At the r²SCAN level, Li2Mg2TeO6 (C2/m, no. 12) shows a formation energy of -2.16 eV/atom.

According to r²SCAN+U, RbNa2UCl6 (R3) has a formation energy of -2.18 eV/atom.

At the r²SCAN level, Sr2Pt3CuAl4 (P-4m2) shows a formation energy of -0.88 eV/atom.

According to r²SCAN, CsRhNp2S4 (Cmcm, no. 63) has a formation energy of -1.66 eV/atom.

At the r²SCAN+rVV10 level, FrCuMgSe2 (Cmme) shows a formation energy of -1.08 eV/atom.

According to r²SCAN, AgZnF3 (R-3, no. 148) has a formation energy of -2.00 eV/atom.

At the r²SCAN level, BaAg2SnGe (I4mm, no. 107) shows a formation energy of -0.39 eV/atom.

According to r²SCAN+rVV10, ErHCl (R-3m, no. 166) has a formation energy of -1.70 eV/atom.

According to r²SCAN, HfPd6Au (P4/mmm, no. 123) has a formation energy of -0.51 eV/atom.

At the r²SCAN level, La2Ni3RuGe4 (P-4m2, no. 115) shows a formation energy of -0.70 eV/atom.

According to r²SCAN+U, TlCeCu2Cl8 (Cmmm, no. 65) has a formation energy of -1.35 eV/atom.

According to r²SCAN, Ba2Au6GeSb (C2/m, no. 12) has a formation energy of -0.50 eV/atom.

At the r²SCAN level, LaRh2Ir (R-3m, no. 166) shows a formation energy of -0.53 eV/atom.

According to r²SCAN, LaCmV2O8 (I-4m2) has a formation energy of -3.22 eV/atom.

According to r²SCAN+U, Cs2UOCl5 (I4mm, no. 107) has a formation energy of -2.36 eV/atom.

According to r²SCAN, La2Zn5Ga3 (Ibam) has a formation energy of -0.54 eV/atom.

According to r²SCAN, Ca4CoSn8 (Pmm2, no. 25) has a formation energy of -0.40 eV/atom.

According to r²SCAN, Y2Au4Al (R-3m, no. 166) has a formation energy of -0.80 eV/atom.

At the r²SCAN level, EuNpP2 (R-3m, no. 166) shows a formation energy of -1.50 eV/atom.

At the r²SCAN+rVV10 level, Ba3Cu2Cd2Sb4 (P-3m1) shows a formation energy of -0.76 eV/atom.

According to r²SCAN, Ni8Pt2Sn (C2/m, no. 12) has a formation energy of -0.07 eV/atom.

In the lab, Cu2S (P21/c) shows a formation enthalpy of -19 kcal/mol (crystalline, from alpha sulfur). At the r²SCAN level, Cu2S (Pnma, no. 62) shows a formation energy of -0.19 eV/atom.

According to r²SCAN+U+rVV10, Mg2CoBr6 (P-31m, no. 162) has a formation energy of -1.36 eV/atom.

At the r²SCAN level, IrPd8Pt2 (C2/m, no. 12) shows a formation energy of 0.04 eV/atom.